Calculated properties

CH3CH(CH3)OH adsorbed on Ir(111) precovered with 7.8 Cl per nm² (1.03 nm² cell) was studied in rev-vdW-DF2 (remark: the layer rearranges into a higher form than its reference, and a lower one may exist; the search may have missed a lower arrangement of the layer), where its total net Bader charge summed over the adsorbate atoms equals 0.12 e, its work function change upon adsorption, ΔΦ equals -0.76 eV and its highest harmonic wavenumber of the adsorbate equals 3083 cm⁻¹.
HCOO adsorbed on the (211) surface of rhodium precovered with 1.7 hfac per nm² (1.78 nm² cell, hfac: hexafluoroacetylacetonate) was studied in rev-vdW-DF2 (remark: the layer has a lower arrangement that the search missed; the search may have missed a lower arrangement of the layer), where its total net Bader charge summed over the adsorbate atoms equals -0.48 e, its work function change upon adsorption, ΔΦ equals -0.10 eV and its highest harmonic wavenumber of the adsorbate equals 2966 cm⁻¹.
Within rev-vdW-DF2, CH3OH adsorbed on Ru(0001) precovered with 5.9 O per nm² (1.02 nm² cell) is found to have a total net Bader charge summed over the adsorbate atoms of 0.09 e, a work function change upon adsorption, ΔΦ of -0.84 eV and a highest harmonic wavenumber of the adsorbate of 3480 cm⁻¹.
SiHI2 on Ru/Si-terminated RuSi(110) (CsCl type) with 10.3 Si/nm² precoverage (periodic surface cell of 0.97 square nanometres) was studied in rev-vdW-DF2, where its total net Bader charge summed over the adsorbate atoms equals -0.08 e, its work function change upon adsorption, ΔΦ equals 0.03 eV and its highest harmonic wavenumber of the adsorbate equals 2140 cm⁻¹.
Within rev-vdW-DF2, SiH3 on Mo(321) with 10.8 preadsorbed F atoms per nm² (periodic surface cell of 1.11 square nanometres) (remark: the layer rearranges into a higher form than its reference, and a lower one may exist) is found to have a total net Bader charge summed over the adsorbate atoms of -0.20 e, a work function change upon adsorption, ΔΦ of 0.24 eV and a highest harmonic wavenumber of the adsorbate of 2129 cm⁻¹.
Co(Me-amd)2 adsorbed on Si-terminated CoSi2(111) precovered with 2.7 N(CH3)2 per nm² (1.49 nm² cell, Me-amd: N,N'-dimethylacetamidinate) was studied in rev-vdW-DF2 (remark: an adsorbed state may be short-lived), where its total net Bader charge summed over the adsorbate atoms equals -1.29 e, its work function change upon adsorption, ΔΦ equals -0.83 eV and its highest harmonic wavenumber of the adsorbate equals 3080 cm⁻¹.
SiH3CH3 adsorbed on Si-terminated NiSi2(111) precovered with 9.5 Cl per nm² (periodic surface cell of 1.15 square nanometres) was studied in rev-vdW-DF2 (remark: the surface itself rearranges), where its total net Bader charge summed over the adsorbate atoms equals 0.00 e, its work function change upon adsorption, ΔΦ equals 0.06 eV and its highest harmonic wavenumber of the adsorbate equals 3025 cm⁻¹.